crystal; symmetry; system; functional; remark; result
Ba2BiNbO6; C2/m; Sb_Bi defect, 1 of 4 replaced; PET-OMAD-S+D3(BJ) (machine-learned potential); -; energy of substitution 0.06 eV
YCu3P2; P-3m1; -; PET-OMat-S (machine-learned potential); -; volume 15.0 Å3/atom
MgCd3Zn2O6; Cm; -; RS-DDH; -; "calculated widest DOS gap near the Fermi level EF 2.185 eV; calculated ε(lowest unoccupied) − ε(highest occupied) 2.185 eV"
Sn3S4Se2; R3; sheet, 2 layers; rVV10; doubtful; E_vac − E_VBM 6.29 eV
RuCo8; I4/mmm; -; DFT-PBEsol; -; "near-Fermi-level density of states (DOS, window half-width ≈ 0.4 eV) 1.455 states/eV per atom; spin polarisation in the vicinity of the Fermi level -25.00 %; maximum site-projected spin moment 1.540 μ_B"
SrLaCo; Cmcm; -; DFT-PBEsol; -; volume 30.6 Å3/atom
Ca2PdCu4Ge3; P-4m2; -; DFT-PBEsol; -; near-Fermi-level density of states (DOS, window half-width ≈ 0.4 eV) 0.407 states/eV per atom
LiSrAs (010) surface; Pnma; 4.5-Å-thick slab; DFT-PBEsol; -; conduction band minimum below the vacuum level 2.42 eV
2H-SiC; P63mc; Se_C defect, 1 of 36 replaced; DFT-PBEsol; doubtful: the moment doesn't fit the electron count, so bands are partly filled on this k-mesh; "total magnetization of the cell 0.553 μ_B; maximum site-projected spin moment 0.015 μ_B"
Nb6FeSn2; P31m; Cd_Sn defect, 1 of 6 replaced; BLYP; -; near-Fermi-level density of states (DOS, window half-width ≈ 0.4 eV) 0.888 states/eV per atom
YScCu (100) surface; P4/nmm; 11.1-Å-thick slab; DFT-PBEsol; -; calculated bandgap 0.00 eV
Li2MgSi; F-43m; Pb_Li defect (next to 4 Li and 4 Si), 1 of 32 replaced; TASK; doubtful; "total magnetization of the cell 0.238 μ_B; maximum site-projected spin moment 0.024 μ_B"
Ir5CoAl4 (110) surface; P4/mmm; 6.3-Å-thick slab; DFT-PBEsol; -; E_vac − EF 5.07 eV
Cu2CdSiS3Se; Cm; (010) surface, 7.7 Å film; hybrid DFT (HSE06); -; E_vac − E_VBM 6.50 eV
Cr3CoTe8; C2/m; -; rVV10; -; magnetization M 0.64 μ_B/atom
SrGeP2O8; C2/c; neutral P vacancy, 48-atom cell, from the pure elements; MACE-MPA-0 (machine-learned potential); -; E_form 11.89 eV
LiZnCl3; Cmc21; Ga_Zn defect, 1 of 6 replaced; HSE06+D3(BJ); -; "calculated widest DOS gap near the Fermi level EF 2.805 eV; calculated ε(lowest unoccupied) − ε(highest occupied) 1.301 eV; total magnetization of the cell 1 μ_B; maximum site-projected spin moment 0.321 μ_B"
Ca2ZnCdAsP; Pm; -; DFT (r2SCAN); -; "harmonic mean of the directional hole effective masses 0.726 m0; excess enthalpy over a mechanical mixture of P2/m Ca2ZnCdP2 and P2/m Ca2ZnCdAs2 3.101 meV/atom"
Mg4AgCu (100) surface; I422; 6.5-Å-thick slab; PET-OMat-S (machine-learned potential); -; γ_surf 0.89 J m-2
ScRu3Sn2; P-3m1; (10-10) surface, 7.8 Å film; BEEF-vdW; doubtful: it includes the strain energy of another functional's geometry; γ_surf 1.94 J m-2
Au8Ga3Sn2; C2/m; Zn_Ga defect (8-fold site), 1 of 6 replaced; DFT (r2SCAN); -; "unit-cell parameter a 13.82 Å; cell parameter along the b axis 7.816 Å; lattice constant c 5.063 Å; average of the 8 shortest interatomic distances from the doping site 2.764 Å; atomic volume change ΔΩ/Ω0 -0.297 %"
Ba6SrCa5Mg4; C2/m; -; PET-MAD-S 1.6 (machine-learned potential); -; E_f -0.01 eV per atom
Mg2SiO4; Fd-3m; H substituting for O, 1 in 32; DFT-PBEsol; -; "total magnetization of the cell 1 μ_B; maximum site-projected spin moment 0.044 μ_B"
Zr5Ge3; P63/mcm; Sb substituting for Ge, 1 in 12; BEEF-vdW; -; near-Fermi-level density of states (DOS, window half-width ≈ 0.4 eV) 0.588 states/eV per atom